Crystal, Symmetry, Case, Theory, Remark, Result
Co2InPdSb, "P3m1, trigonal", -, HSE06 hybrid DFT, -, stiffness matrix element C33 224.9 GPa; stiffness matrix element C44 54.48 GPa; Poisson's ratio from the Hill-averaged bulk and shear moduli 0.316; longitudinal acoustic velocity (polycrystalline average) 4.719 km/s; aggregate shear-wave velocity V_S 2.449 km/s; Θ_D (elastic) 323.3 K
ordered Hf0.75Zr0.25Se2, "P-3m1, trigonal", at 2 GPa, r2SCAN+rVV10, without LO-TO splitting, highest-frequency Γ mode without LO–TO splitting 274 cm⁻¹
ordered Rb0.8Li0.2I, "R-3m, rhombohedral", -, DFT (PBEsol), -, V/N 43 Å³/atom
GeHf2, "I4/mcm, tetragonal", -, TM, -, V/N 19 Å³/atom
Nb2TaTiW2, "Cmmm, orthorhombic", -, DFT (PBEsol), -, DOS within ~0.2 eV of E_F 1.124 states/eV per atom; Hill shear modulus 56.31 GPa; VRH Young's modulus 154.8 GPa; isotropically averaged Drude plasma energy 6.127 eV; mean ρ_0 × λ over crystal directions 6.711 10⁻¹⁶ Ω m²; Poisson's ratio from the Hill-averaged bulk and shear moduli 0.374
MgBe5S2Te4, P3m1, -, vdW-DF2, -, electron band mass 0.33 m₀
HfMgO6Sc2, "R-3, rhombohedral", -, DFT (PBEsol), -, bulk elastic modulus 123 GPa
BaCd2, "P6/mmm, hexagonal", -, DFT-LDA, -, V/N 29 Å³/atom